DFT results

Sc$_{2}$Ru$_{3}$Sn (No. 164), iron-for-ruthenium substitution (FeRu) (next to 6 Sc and 2 Sn), 1 in every 18 substituted by DFT-HSE06 → substitutional energy 0.82 eV
IrCo2Pt (R-3m) by DFT-PBEsol → formation energy per atom 0.04 eV per atom
CoNiCu$_{3}$ (No. 160), (11$\bar{2}$0) surface plane, film thickness 3.7 Å by DFT-PBEsol → surface energy per unit area 2.29 J m⁻²
Nb$_{3}$Ru$_{4}$Al (No. 123), (110) surface plane, film thickness 8.7 Å by PET-MAD-S 1.6 (machine-learned potential) → surface energy per unit area 2.26 J m⁻²
Ti$_{4}$Nb$_{3}$Pd (No. 47), neutral palladium vacancy (VPd), 32 atoms/cell by DFT-PBEsol → density of states within about 0.4 eV of the Fermi energy 1.460 states/eV per atom
CrPt3 (I4/mmm), neutral Pt-on-Cr antisite, 32-atom cell, Cr-rich by DFT-r2SCAN (remark: doubtful: it includes the strain energy of another functional's geometry) → energy of formation 1.67 eV
CrRu8 (I4/mmm) by DFT-PBEsol → V/N 13.2 Å^3/atom
Sr$_{2}$AuBiO$_{6}$ (No. 12) by DFT-HSE06 → calculated largest gap near E$_{F}$ 3.074 eV, calculated energy of the lowest unoccupied state relative to the highest occupied state 3.074 eV
RuCu$_{2}$Al$_{6}$ (No. 164), (0001) surface plane, film thickness 10.2 Å by DFT-r2SCAN → calculated band-gap energy 0.00 eV
BeCdSi$_{2}$P$_{4}$ (No. 82) by vdW-DF3-opt1 → calculated band-gap energy 1.30 eV
Mg$_{2}$VO$_{4}$ (No. 227), palladium-for-magnesium substitution ($\mathrm{Pd_{Mg}}$), 1 in every 16 substituted by r2SCAN+rVV10 → electron spin polarization in an energy window around E$_{F}$ 99.86 %, total spin magnetic moment of the cell 6 μ_B, max. atomic spin moment m$_{s}$ 1.057 μ_B
Pt$_{2}$Te$_{3}$ (No. 167) by DFT-HSE06 → density of states within about 0.4 eV of the Fermi energy 0.396 states/eV per atom
RuCoAl$_{2}$ (No. 65) by SG4 → V/N 12.3 Å^3/atom
Ta2AlC MAX phase (P63/mmc), Mn substituting for Al, 12.5% Mn by DFT-HSE06 → density of states within about 0.4 eV of the Fermi energy 0.269 states/eV per atom, electron spin polarization in an energy window around E$_{F}$ -0.97 %, total spin magnetic moment of the cell 4.379 μ_B, max. atomic spin moment m$_{s}$ 4.332 μ_B
Ni$_{8}$Ga$_{2}$Sb (No. 12) by DFT-r2SCAN → V/N 11.7 Å^3/atom
antiperovskite Ba$_{3}$SnO, hydrogen-for-oxygen substitution (HO), 1 in every 8 substituted by GAM (remark: doubtful: it includes the strain energy of another functional's geometry) → substitutional energy 4.22 eV